{"formula": "Ta,N-codoped polar orthorhombic HfO2 (Pca2₁) with Ta on 3.12% of cation sites and N on 1.56% of anion sites", "case": "cell relaxed to zero stress, single Hf31TaO63N SQS, all units switched together through Pbcm, oxygen penetrating the cation planes", "xc": "HSE06 on r2SCAN+rVV10 geometries", "remark": "not checked against measurements", "polarization reversal barrier [meV per formula unit]": 191.0}
{"formula": "O vacancy with added F near the interface of orthorhombic Hf0.5Zr0.5O2(100) on amorphous SiO2", "case": "at a depth of 0.3 Å in orthorhombic Hf0.5Zr0.5O2, measured from interface 1", "xc": "HISS", "remark": "one site in one model; one charge is only metastable; the same calculation in HSE06 missed its lab check", "(+1/0) charge transition level above the VBM of orthorhombic Hf0.5Zr0.5O2 [eV]": 6.66, "(+1/-1) charge transition level above the VBM of orthorhombic Hf0.5Zr0.5O2 [eV]": 6.58, "(0/-1) charge transition level above the VBM of orthorhombic Hf0.5Zr0.5O2 [eV]": 6.49}
{"formula": "RuAl", "sg": "Pm-3m", "case": "F trapped at a vacancy of Al, F next to 2 Al and 2 Ru, one Ru atom moved from its own site to a site of Al", "xc": "r2SCAN+rVV10 on rescaled r2SCAN geometries", "remark": "not checked against measurements; the lone vacancy reconstructs, with one Ru atom moved from its own site to a site of Al", "Eb of interstitial F to the vacancy (no ZPE, Eb > 0 for attraction) [eV]": 3.18, "F–vacancy binding energy (relative to interstitial F, positive for attraction, with r2SCAN ZPE correction) [eV]": 3.20}
{"formula": "reaction MoI4(g) + e⁻ → MoI3⁺(g) + I⁻(g) + e⁻", "xc": "PBE0-D3(BJ)//ωB97X-D3(BJ)", "remark": "not checked against measurements", "0 K thermochemical limit for the reaction [eV]": 7.59}
{"formula": "thermal ALD Mo on Mo(110), pulse sequence Mo(C6H6)(CO)3 → NH3 → H2", "case": "doses: 10 Pa for 2 s then 100 Pa for 10 s then 100 Pa for 10 s, with 5 s purges", "xc": "a mean-field microkinetic model on optB88-vdW//rev-vdW-DF2 (worse than guessing on published processes)", "remark": "this model missed its lab check; the model has no sink for the precursor's carbon, so any that stays limits growth; self-limited growth, with solid MoC favoured; the precursor alone deposits more if its residues can form a compound; growth that counts as self-limited may still rise with the dose", "net number of Mo atoms deposited per unit area per cycle at 400 °C [atoms/nm²]": 23}
{"formula": "P4mm KNbO3(001) ferroelectric capacitor with SrO-terminated SrNbO3(001) top and bottom electrodes in short circuit", "case": "17 cation layers, NbO2-terminated, cubic perovskite SrNbO3 strained to match the film, abrupt interfaces, single domain", "xc": "LDA on r2SCAN+rVV10 geometries", "remark": "the same calculation in HSE06 missed its lab check; sensitive to the k-mesh; carriers spilled into the film in r2SCAN+rVV10, so barriers and fields reflect a pinned band edge, not the interface; rough, as the potential in the film isn't linear", "Φn (P pointing away from the interface) [eV]": -0.52, "φBn at the interface where P points from the film into the electrode [eV]": -0.42, "hole SBH at the interface on the tail side of the polarization vector [eV]": 2.02, "p-type SBH (polarization into the interface) [eV]": 1.92}
{"formula": "a-InGaZnO4 model prepared by cooling at 270 K/ps", "case": "O atom (bonded to 1 In, 1 Ga and 2 Zn at 1.91 to 2.37 Å), melt-quench model no. 4, without defects", "xc": "HSE06 on r2SCAN geometries", "remark": "such values missed their lab check; a learned potential made the glass", "nuclear quadrupole coupling constant C_Q of ¹⁷O [MHz]": 5.63}
{"formula": "dissociation of adsorbed SiF2 into adsorbed SiF and an adsorbed F atom on Si-terminated PtSi(011) (axes b < a < c)", "xc": "optB88-vdW//rev-vdW-DF2", "remark": "the same calculation in rev-vdW-DF2 missed its lab check", "intrinsic activation energy of the surface step, from the adsorbed reactant [eV]": 0.75, "transition-state energy relative to the gas-phase reactant [eV]": -1.15}